DFT results

## Cd2SnSSe2 (P3m1), Ga substituting for Cd (next to 6 Se), 12.5% Ga
DFT-r2SCAN results
DOS near E_F (about ±0.4 eV): 0.135 states/eV per atom

## HfS2Se2Zr (P-3m1), Cl substituting for S (Cl_S), 1/8 substitution
PBE+D3(BJ) results
computed E_gap (HOMO-LUMO): 0.000 eV

## W2MoSi6 (C222), (001) surface, 13.2 Å film
revPBE results
remark: doubtful: it includes the strain energy of another functional's geometry
E_surf: 1.87 J/m²

## CrB-type BNi, neutral vacancy on the Ni sublattice (V_Ni), supercell size: 24 atoms
rev-vdW-DF2 results
DOS near E_F (about ±0.4 eV): 0.318 states/eV per atom

## AlCuNi (I4mm), (110) surface, 6.2-Å-thick slab
DFT-PBEsol results
computed energy gap: 0.00 eV

## BrPV (P6_3mc), Cl substituting for Br (Cl_Br), 1/8 substitution
r²SCAN+rVV10 results
remark: doubtful
DOS near E_F (about ±0.4 eV): 0.474 states/eV per atom
spin polarization near the Fermi level: -16.97 %

## ordered AlP0.5Sb0.5 (Cm), (010) surface, 10.4-Å-thick slab
DFT (LDA) results
IP: 5.25 eV

## MgZnTe2 (R3m), (11-20) surface, 6.6 Å film
PBEsol+D3 results
electron affinity: 3.34 eV

## SSeZr, free-standing 2D crystal
DFT-PBE results
IP: 5.76 eV

## Co16MoNbTi6 (I-42m)
DFT-PBEsol results
calculated density: 8.293 g cm⁻³
mean nearest-neighbour (NN) spacing: 2.443 Å
a: 6.574 Å
cell length c: 13.15 Å
average distance from Nb to its 16 nearest neighbors: 2.768 Å
average distance from Mo to its 16 nearest neighbors: 2.742 Å

## CrFeSb2 (P-3m1), (10-10) surface, 10.2-Å-thick slab
DFT-PBEsol results
DOS near E_F (about ±0.2 eV): 0.926 states/eV per atom
spin polarization near the Fermi level: -12.29 %
maximum site-projected spin moment: 2.905 μ_B

## Al8KLa (C2/m), neutral vacancy on the Al sublattice (V_Al) (site 3 of 4), supercell size: 30 atoms
DFT-PBE results
DOS near E_F (about ±0.4 eV): 0.345 states/eV per atom

## Ag2PdSn (P3m1), (11-20) surface, 7.7-Å-thick slab
DFT-PBEsol results
remark: doubtful
DOS near E_F (about ±0.2 eV): 0.326 states/eV per atom

## zinc-blende AsGa, (110) surface, 4.0-Å-thick slab
HSEsol results
computed energy gap: 2.22 eV
measured: bulk AsGa (ZnS type, F-43m): band gap 1.35 eV (298 K)

## HfZrO4 (Pc), neutral Li interstitial, 24-atom cell, from the pure elements
MACE-MPA-0+D3(BJ) (machine-learned potential) results
formation enthalpy: -0.09 eV

## orthorhombic Cu2GeSe3 (Imm2)
DFT-r2SCAN results
DOS near E_F (about ±0.2 eV): 0.128 states/eV per atom